First-principles data

Within PBEsol, MgBeMn2Te4 [Cm, no. 8] (under uniaxial strain of +3% in the [010] direction) is found to have a first-shell Mg bond distance (max.) of 2.795 Å and an average lateral strain of -0.993 %. CoNiAgSb4 [C2/m, no. 12] (biaxially strained by +0.5% in the (010) plane) was studied in r²SCAN, where its volume equals 20.7 Å³ per atom. Within HSE06+D3, C4H5N3Se [P-1, no. 2] is found to have a computed E_gap of 4.70 eV. Within PBEsol, Sc2CoAs [Amm2, no. 38] is found to have a density of states within about 0.2 eV of the Fermi energy of 0.721 states/eV per atom, an average Fermi velocity of 2.076 10⁵ m/s, an isotropic shear modulus μ (Hill approximation) of 56.50 GPa, a modulus of elasticity (Hill average) of 145.2 GPa, a Poisson's ratio ν_H in the Hill approximation of 0.284 and a longitudinal wave speed c_L in a polycrystal of 5.832 km/s. Sn2SBr2 [R-3m] was studied in HSE06, where its computed minimum direct energy gap equals 1.251 eV. Within RS-DDH, RbLiWO4 [P31c, no. 159] is found to have a computed minimum direct energy gap of 8.069 eV. MnCu2Zn [P4/mmm, no. 123] (biaxially strained by -1% in the (001) plane) was studied in PBEsol, where its lattice parameter a equals 2.624 Å, its lattice parameter c equals 7.017 Å, its density ρ equals 8.505 g/cm3, its mean nearest-neighbour distance equals 2.553 Å, its shortest bond length from Mn to its first coordination sphere equals 2.553 Å and its first-shell Mn bond distance (max.) equals 2.624 Å. Within rev-vdW-DF2, TaPdTe4 [Cm, no. 8] (biaxially strained by -1% in the (100) plane) is found to have a density of states within about 0.2 eV of the Fermi energy of 0.563 states/eV per atom, an E_strained − E_unstrained of 1.703 meV atom⁻¹ and an average in-plane stress (tensile positive) of -1.022 GPa.